Computed values

Within GGA-PBEsol, a sheet of GaTe is found to have a computed smallest direct gap of 1.366 eV.

Sr2HoMn3O7 (Pmmm) was studied in PBE+U, where its formation energy equals -2.67 eV per atom.

tin molybdenum selenide (SnMoSe4) (#10) was studied in rSCAN, where its density of states within about 0.2 eV of the Fermi level equals 0.500 states/eV per atom.

Within PET-OMAD-S (machine-learned potential), yttrium aluminum oxide (Y3AlO6) (#8) (+2.4% biaxial (001) strain at constant perpendicular cell length) is found to have an energy relative to the unstrained cell of 9.883 meV/atom and a mean in-plane stress, positive in tension of 3.964 GPa.

Within GGA-PBE, calcium magnesium antimonide (CaMg2Sb2) (#164) (uniaxial strain ε = +0.5% along [11-20]) is found to have a lattice constant a of 4.690 Å, a lattice constant c of 7.574 Å, a density of 3.812 g/cm³, a mean distance to the nearest neighbour of 2.950 Å, a shortest distance from Ca to its first shell of neighbours of 3.275 Å and a longest distance from Ca to its first shell of neighbours of 3.285 Å. Measurements on unstrained CaMg2Sb2 (Al2CaSi2 type, P-3m1) find a = 4.66, c = 7.58 Å (X-ray diffraction) and a density of 3.95 g/cm³ (direct density measurement).

calcium lead titanium oxide (CaPbTi2O6) (#99) was studied in GGA-PBE, where its hole mass (harmonic mean over directions) equals 0.796 m_e.

Within GGA-PBE, TiSi3O8 (#71) (remark: without LO-TO splitting) is found to have a highest zone-center phonon frequency of 892 cm⁻¹.

Within PET-OMat-S (machine-learned potential), Al8C3Sn3 (C2/m) is found to have a shear modulus (Hill average) of 22.94 GPa, a Young's modulus (Hill average) of 62.08 GPa, a Poisson's ratio (Hill average) of 0.353, a longitudinal speed of sound in a polycrystal of 5.020 km/s, a transverse speed of sound in a polycrystal of 2.391 km/s and an elastic Debye temperature of 305.7 K.

A sheet of WS2 (+2% biaxial strain in its plane) was studied in GGA-PBE (remark: without LO-TO splitting), where its highest zone-center phonon frequency equals 416 cm⁻¹.

NbVCN (#156) was studied in PET-OMat-S (machine-learned potential), where its volume equals 10.0 Å³ per atom.

A sheet of MoTiSe3Te was studied in GGA-PBEsol, where its mean distance to the nearest neighbour equals 2.553 Å, its height between the outermost atoms equals 3.522 Å, its lattice constant a equals 3.371 Å, its lattice constant b equals 5.903 Å and its mean distance from the Ti site to its 6 nearest neighbours equals 2.577 Å.

Ni2PtCuAl2 (P-4m2) (at 10 GPa) was studied in r²SCAN, where its density of states within about 0.2 eV of the Fermi level equals 0.559 states/eV per atom.

A sheet of Ta2PdS6 (+1.6% biaxial strain in its plane) was studied in DFT-LDA, where its computed band gap equals 0.00 eV.

SnGeO4 (#65) was studied in GGA-PBEsol (remark: without LO-TO splitting), where its highest zone-center phonon frequency equals 775 cm⁻¹.

tantalum niobium nitride (TaNbN2) (#174) was studied in PBE+rVV10L (remark: doubtful), where its density of states within about 0.4 eV of the Fermi level equals 0.135 states/eV per atom.

manganese cobalt nickel silicide (MnCoNiSi) (#216) was studied in SevenNet-l3i5 (machine-learned potential), where its elastic constant C11 equals 194.9 GPa, its elastic constant C12 equals 227.4 GPa and its elastic constant C44 equals 101.0 GPa.

Al2TeS (#69) (under an applied pressure of 1 GPa) was studied in r²SCAN, where its longest distance from S to its first shell of neighbours equals 2.249 Å and its change in volume equals -3.652 %.

magnesium iron boride (Mg3FeB8) (#65) was studied in GGA-PBE, where its lattice constant a equals 6.747 Å, its lattice constant b equals 10.50 Å, its lattice constant c equals 3.029 Å, its density equals 3.331 g/cm³, its mean distance to the nearest neighbour equals 1.954 Å and its shortest distance from B to its first shell of neighbours equals 1.706 Å.

orthorhombic Ba2SiO4 (#62) ((010)-plane biaxial strain: -1.5%) was studied in GGA-PBEsol, where its mean electron effective mass equals 0.56 electron masses.

Within rev-vdW-DF2, platinum palladium selenide (PtPdSe4) (#14) (under an applied pressure of 1 GPa) is found to have a computed band gap of 0.00 eV.

Within HSE, indium gallium telluride (InGa3Te4) (#156) is found to have a computed band gap of 0.68 eV.

Within PBEsol+D3, Al2SeS (#160) is found to have a hole mass (harmonic mean over directions) of 0.464 m_e.

TaTbSrBaO6 (#216) was studied in GGA-PBE, where its formation energy equals -3.12 eV per atom.

Within GGA-PBEsol, lead beryllium tin telluride (Pb2BeSn2Te5) (#99) (remark: doubtful) is found to have a density of states within about 0.2 eV of the Fermi level of 0.293 states/eV per atom.